Compound	Space group	Case	experiment	Functional	Result
YMg3Ga2	P6/mmm	-	-	DFT-r2SCAN	shear modulus 34 GPa; E 85 GPa
Ga₂S₅Sr₂	#61	-	-	DFT-r2SCAN	maximum directional lattice thermal conductivity at 300 K from the Boltzmann transport equation with r2SCAN 1.68 W m⁻¹ K⁻¹
YAlGe	Cmcm	-	-	DFT-r2SCAN	mass density 5.15 g/cm3; energy above the lowest-energy combination of other phases -28 meV/atom; cohesive energy 4.59 eV atom⁻¹; DOS at the Fermi level 0.26 per eV per atom
N₂Sn	#205	wavelength: 232	-	HSE06 with independent particles, at long wavelengths	n(0) (HSE06, IPA) 2.48; static-limit birefringence Δn(0) at the HSE06 independent-particle level 0.000
ordered Mg₀.₇₅Zn₀.₂₅Te	#121	temperature: 600, bands: hse06, carriers: electrons, doping: 19	-	AMSET without the carriers' screening of phonons (r²SCAN's bands fitted to HSE06's, with spin-orbit coupling)	n-type Seebeck coefficient S (10¹⁹ cm⁻³, 600 K, AMSET) -179 μV K⁻¹; maximum n-type power factor at 600 K (AMSET) 3.8 μW/(cm K²); maximum n-type power factor along the best axis at 600 K (AMSET) 4.1 μW/(cm K²); n-type power factor anisotropy at 600 K (AMSET, best-axis peak over worst-axis value at the same doping) 1.2; maximum figure of merit zT under electron doping at 600 K using an assumed lattice thermal conductivity 0.20
Ba₅I₄In	#87	-	-	DFT-r2SCAN	spin polarization P of the electric current (P < 0 for minority spin) 0.00 %; minimum plasma energy ħω_p over all directions 1.63 eV; largest plasma energy ħω_p along any direction 2.08 eV; resistivity × mean free path (ρλ) 64.0 10⁻¹⁶ Ω m²; ρλ along the best axis 49.9 10⁻¹⁶ Ω m²; ρλ along the worst axis 74.6 10⁻¹⁶ Ω m²
As₂Mn₂Sr	#139	-	-	DFT-r2SCAN	formation energy per atom -0.92 eV atom⁻¹
DyInNi₂	#51	-	-	r²SCAN+rVV10	mass density 9.51 g/cm3; energy above the lowest-energy combination of other phases -9 meV/atom; DOS at the Fermi level 0.62 per eV per atom
CaCl2-type O₂Pt	-	-	-	ensemble Monte Carlo (on r²SCAN's valleys corrected by HSE06)	μe along the field (Monte Carlo) 67 cm2/V·s; average electron energy at 20 kV/cm 0.041 eV; electron ⟨v⟩ over the first 50 nm travelled at F = 20 kV/cm 0.11 10⁷ cm/s; electron vd (20 kV/cm) 0.118 10⁷ cm/s
LiO₈ScW₂	#15	-	-	a photodiode's simulation (drift-diffusion, with HSE06's gap and AMSET on r²SCAN's bands)	photodetector bandwidth 0.71 GHz; bandwidth-efficiency product (BEP) 0.71 GHz; saturation photocurrent density 98.1 A/cm²; quantum efficiency η at λ = 193 nm 100 %
O₈ScTe₂V	#14	-	-	DFT-HSE06	calculated Eg (direct) 3.99 eV
rhombohedral F₃Fe	#167	-	density = 3.5 g/cm³	r²SCAN+U	mass density 3.66 g/cm3; energy above the lowest-energy combination of other phases -275 meV/atom
beta-BeLi₂O₄Si	-	-	-	DFT-r2SCAN	maximum directional lattice thermal conductivity at 300 K from the Boltzmann transport equation with r2SCAN 28.26 W m⁻¹ K⁻¹
Ag₂BeS₄Si	#7	-	-	r²SCAN, of the electrons alone, at long wavelengths	refractive index anisotropy (Δn) 0.073; optical refractive index 2.417
monoclinic C₅Nb₆	-	-	-	DFT-r2SCAN	ρph(300 K) along the best-conducting direction (r2SCAN) 28.55 uOhm cm; phonon-limited mass resistivity at 300 K 263.4 μΩ cm g/cm³
Ag₂Cl₆Mo	#148	-	-	r²SCAN+rVV10	total magnetic moment per atom 0.22 μB/atom